Within SevenNet-0 (machine-learned potential), ZrSi3C2Ge2 [P3m1, trigonal] (at 5 GPa) is found to have a volume of 14.7 Å³ per atom.

Zr6NiTe2 (zirconium nickel telluride) [P-62m, hexagonal] (ε_biax = -0.8% in the (10-10) plane) was studied in LDA, where its volume equals 20.0 Å³ per atom.

ordered Zr0.75Hf0.25O2 [P-4m2, tetragonal] (ε_biax = +2% in the (001) plane) was studied in PBE, where its computed smallest direct gap equals 3.818 eV.

Within revTPSS, CdZnTe2 [P-4m2] (-2% biaxial strain in the (001) plane) is found to have a volume of 30.9 Å³ per atom.

Within PBE+D3(BJ), Zn3Bi2S2Cl8 [C2/m, monoclinic] is found to have a hole mass (harmonic mean over directions) of 1.548 m_e.

Fe2Nb2O7 [Ima2] was studied in PBE+U, where its net moment equals 0.00 μB per atom.

Zn4S2SeTe [P3m1] (P3m1 order with 30% unlike pairs) was studied in PET-MAD-S 1.6+D3(BJ) (machine-learned potential), where its energy of formation equals -0.83 eV per atom.

Within PBEsol, wurtzite InN [P63mc] (-2.25% biaxial strain in the (0001) plane, other dimensions held) is found to have a lowest optical phonon at the zone centre (negative if imaginary) of 77.71 cm⁻¹.

Within r2SCAN, the Au-Ga compound AuGa3 [Pm-3n, cubic] is found to have a density of 9.405 g/cm³, a mean distance to the nearest neighbour of 2.694 Å, a lattice constant a of 5.234 Å and a mean distance from the Ga site to its 14 nearest neighbours of 3.042 Å.

Within r2SCAN, CaPd2P2 (calcium palladium phosphide) [I4/mmm, tetragonal] (same cell size and shape as CaPd2As2) is found to have a density of states within about 0.2 eV of the Fermi level of 0.428 states/eV per atom.

TiSiC2 [P3m1, trigonal] was studied in PBE (remark: without LO-TO splitting), where its top optical phonon equals 715 cm⁻¹.

Within GFN1-xTB (tight binding), PbSi3C4 [P3m1, trigonal] is found to have a computed band gap of 1.93 eV.

Within PBEsol, GaY3N4 [P3m1] is found to have a volume of 16.0 Å³ per atom.

CdPbSSe [R3m, rhombohedral] (ε_biax = +0.5% in the (11-20) plane) was studied in PET-OMAD-S (machine-learned potential), where its energy relative to the unstrained cell equals 0.342 meV/atom and its mean in-plane stress, positive in tension equals 0.444 GPa.

Within SevenNet-l3i5 (machine-learned potential), Sn3PbSeS3 [Pm-3m, cubic] is found to have an energy relative to the P4/mmm order of -7.820 meV/atom.

TiVO3 [R-3] was studied in r2SCAN (remark: not the ground state), where its largest spin moment on one atom equals 2.164 μB.

tungsten digermanide (WGe2) [I4/mmm, tetragonal] was studied in r2SCAN, where its volume equals 15.1 Å³ per atom.

Within LDA, CoNiGeSi [Pmn21, orthorhombic] is found to have a longest distance from Ge to its first shell of neighbours of 2.689 Å.

NbSi7C8 [P3m1, trigonal] (ε_biax = +3% in the (0001) plane) was studied in PBEsol, where its lattice constant a equals 3.196 Å, its lattice constant c equals 20.53 Å, its density equals 3.525 g/cm³, its mean distance to the nearest neighbour equals 1.914 Å, its shortest distance from Si to its first shell of neighbours equals 1.889 Å and its longest distance from Si to its first shell of neighbours equals 1.942 Å.

ordered PbS0.5Se0.5 [P4/mmm, tetragonal] was studied in PBEsol, where its volume equals 28.2 Å³ per atom.

ordered Ba0.5Sr0.5TiO3 [Pmm2, orthorhombic] (uniaxial ε_[001] = +2.4%, ε⊥ = 0) was studied in PET-MAD-S 1.6 (machine-learned potential), where its energy relative to the unstrained cell equals 4.447 meV/atom and its uniaxial stress, positive in tension equals 4.538 GPa.

A sheet of Bi2Sc2SeTe5 was studied in HSE06, where its computed band gap equals 1.50 eV.

Within PBEsol, Ti4CrAlN2 (titanium chromium aluminum nitride) [P-6m2, hexagonal] (+1% uniaxial strain parallel to [0001]) is found to have a mean transverse strain of -0.165 %.

Within PBE, tungsten mononitride (WN) [I4/mmm, tetragonal] (ε_biax = +1.2% in the (001) plane) is found to have a computed band gap of 0.00 eV.